First-principles data

OFR2 predicts that Al₈Cu₃Ir in P422 has a density of states within about 0.4 eV of the Fermi level of 0.367 states/eV per atom.
DFT (LDA) predicts that HfZr₂N in C2 has a density of states within about 0.4 eV of the Fermi level of 0.704 states/eV per atom and an energy of mixing from Hf3N and Zr3N in the P6322 structure of 4.896 meV/atom.